{"formula": "CoGeTe", "sg": "No. 61", "case": "(001) facet, t_film = 11.0 Å", "xc": "hybrid DFT (HSE06)", "valence band maximum below the vacuum level [eV]": 5.3}
{"formula": "Li₂PtH₆", "sg": "No. 225", "case": "(111) facet, t_film = 15.3 Å", "xc": "HISS", "valence band maximum below the vacuum level [eV]": 7.3}
{"formula": "InAlTe3", "sg": "Cc", "case": "(010) surface, 6.4 Å film", "xc": "DFT (r2SCAN)", "valence band maximum below the vacuum level [eV]": 5.6}
{"formula": "SrAg₂SeTe", "sg": "No. 156", "case": "(112̄0) facet, t_film = 4.5 Å", "xc": "DFT (r2SCAN)", "valence band maximum below the vacuum level [eV]": 4.7}
{"formula": "Sc₂BiSbTe₆", "sg": "No. 6", "case": "two-dimensional crystal, 2-layer-thick film", "xc": "TM", "remark": "doubtful", "valence band maximum below the vacuum level [eV]": 3.6}
{"formula": "WMoS₄", "sg": "No. 8", "case": "two-dimensional crystal, 2-layer-thick film", "xc": "MVS", "remark": "doubtful", "valence band maximum below the vacuum level [eV]": 5.7}
{"formula": "MnS2O6F2", "sg": "P-3", "case": "sheet, 1 layer", "xc": "LDA+U", "valence band maximum below the vacuum level [eV]": 7.1}
{"formula": "HgZn₄S₃Te₂", "sg": "No. 160", "case": "(112̄0) facet, t_film = 8.1 Å", "xc": "OFR2", "valence band maximum below the vacuum level [eV]": 5.6}
{"formula": "Na₂CuF₄", "sg": "No. 14", "case": "(010) facet, t_film = 13.8 Å", "xc": "DFT (r2SCAN)", "valence band maximum below the vacuum level [eV]": 5.5}
{"formula": "Ga₄SiO₈", "sg": "No. 12", "case": "(110) facet, t_film = 8.5 Å", "xc": "TM", "valence band maximum below the vacuum level [eV]": 7.3}
{"formula": "GaAl₄P₄As", "sg": "No. 8", "case": "(010) facet, t_film = 7.8 Å", "xc": "HSEsol", "valence band maximum below the vacuum level [eV]": 6.1}
{"formula": "LuAgTe₂", "sg": "No. 113", "case": "(100) facet, t_film = 13.7 Å", "xc": "WC", "valence band maximum below the vacuum level [eV]": 5.3}
{"formula": "ZnGaAsS", "sg": "No. 160", "case": "(112̄0) facet, t_film = 9.8 Å", "xc": "DFT (r2SCAN)", "valence band maximum below the vacuum level [eV]": 5.6}
{"formula": "RbNaHgF₆", "sg": "No. 149", "case": "(112̄0) facet, t_film = 8.8 Å", "xc": "r²SCAN+SOC", "valence band maximum below the vacuum level [eV]": 7.9}
{"formula": "Cd₄HgSe₅", "sg": "No. 119", "case": "(100) facet, t_film = 8.6 Å", "xc": "hybrid DFT (HSE06)", "valence band maximum below the vacuum level [eV]": 6.1}
{"formula": "Pb2SSe", "sg": "P4/nmm", "case": "(100) surface, 13.0 Å film", "xc": "r²SCAN+SOC", "valence band maximum below the vacuum level [eV]": 4.7}